DFT results

fcc palladium hydride, r2SCAN structure by r2SCAN + spin-orbit coupling + Boltzmann transport with a constant mean free path (remark: the same calculation in r2SCAN missed its lab check; the lattice has imaginary phonons at 295 K in one or more functionals) -> apparent carrier density from the size of the mean Hall coefficient at 295 K 24.8 ×10²² cm⁻³, Hall mobility at 295 K per nm of mean free path 0.281 cm²/(V s)
TiPdSi (Pnma, orthorhombic), r2SCAN structure, axes b < a < c by LAK + Boltzmann transport with a constant mean free path (remark: the same calculation in r2SCAN missed its lab check) -> apparent carrier density from the size of the mean Hall coefficient at 295 K 0.122 ×10²² cm⁻³, Hall mobility at 295 K per nm of mean free path 4.80 cm²/(V s)
W3Ni2N (P4132, cubic), r2SCAN structure by PBEsol + Boltzmann transport with a constant mean free path (remark: the same calculation in r2SCAN missed its lab check) -> apparent carrier density from the size of the mean Hall coefficient at 295 K 3.62 ×10²² cm⁻³, Hall mobility at 295 K per nm of mean free path 0.481 cm²/(V s)
Na3B20 (Cmmm, orthorhombic), r2SCAN structure, axes c < a < b by LAK + Boltzmann transport with a constant mean free path (remark: the same calculation in r2SCAN missed its lab check; so anisotropic that a polycrystal's value can lie far from the mean) -> apparent carrier density from the size of the mean Hall coefficient at 295 K 0.431 ×10²² cm⁻³, Hall mobility at 295 K per nm of mean free path 3.92 cm²/(V s)
SnNb3S6 (P6322), r2SCAN structure by HSE06 + Boltzmann transport with a constant mean free path (remark: the same calculation in r2SCAN missed its lab check; so anisotropic that a polycrystal's value can lie far from the mean) -> apparent carrier density from the size of the mean Hall coefficient at 295 K 0.573 ×10²² cm⁻³, Hall mobility at 295 K per nm of mean free path 2.91 cm²/(V s)
D024 TiPt3, r2SCAN structure by r2SCAN + Boltzmann transport with a constant mean free path (remark: this method missed its lab check) -> apparent carrier density from the size of the mean Hall coefficient at 295 K 0.232 ×10²² cm⁻³, Hall mobility at 295 K per nm of mean free path 3.73 cm²/(V s)
ScIr3B (Pm-3m, cubic), r2SCAN structure by PBEsol + Boltzmann transport with a constant mean free path (remark: the same calculation in r2SCAN missed its lab check) -> apparent carrier density from the size of the mean Hall coefficient at 295 K 13.5 ×10²² cm⁻³, Hall mobility at 295 K per nm of mean free path 0.334 cm²/(V s)
TaMo2B2 (P4/mbm, tetragonal), r2SCAN structure by PBEsol + Boltzmann transport with a constant mean free path (remark: the same calculation in r2SCAN missed its lab check) -> apparent carrier density from the size of the mean Hall coefficient at 295 K 3.45 ×10²² cm⁻³, Hall mobility at 295 K per nm of mean free path 1.80 cm²/(V s)
SrCu2Si2 (I4/mmm, tetragonal), r2SCAN structure by r2SCAN + Boltzmann transport with a constant mean free path (remark: this method missed its lab check; the bands' parts of the mean Hall coefficient nearly cancel, so unequal scattering could change even its sign) -> apparent carrier density from the size of the mean Hall coefficient at 295 K 18.6 ×10²² cm⁻³, Hall mobility at 295 K per nm of mean free path 0.269 cm²/(V s)
Cu5Sn2S7 (C2, monoclinic), r2SCAN structure, axes b < c < a by LAK + Boltzmann transport with a constant mean free path (remark: the same calculation in r2SCAN missed its lab check) -> apparent carrier density from the size of the mean Hall coefficient at 295 K 0.514 ×10²² cm⁻³, Hall mobility at 295 K per nm of mean free path 3.32 cm²/(V s)
SrSn3 (R-3m), r2SCAN structure by r2SCAN + Boltzmann transport with a constant mean free path (remark: this method missed its lab check) -> apparent carrier density from the size of the mean Hall coefficient at 295 K 0.912 ×10²² cm⁻³, Hall mobility at 295 K per nm of mean free path 2.48 cm²/(V s)
MoPt2Si3 (Pmc21, orthorhombic), r2SCAN structure, axes a < c < b by PBEsol + Boltzmann transport with a constant mean free path (remark: the same calculation in r2SCAN missed its lab check; so anisotropic that a polycrystal's value can lie far from the mean) -> apparent carrier density from the size of the mean Hall coefficient at 295 K 13.7 ×10²² cm⁻³, Hall mobility at 295 K per nm of mean free path 0.183 cm²/(V s)